Calculated properties

According to r²SCAN, a (0 1 2)-oriented ThSnNSeI surface (Pmmn, no. 59) (remark: perhaps lowered by a distortion) has a surface energy per unit area of 0.5 J/m².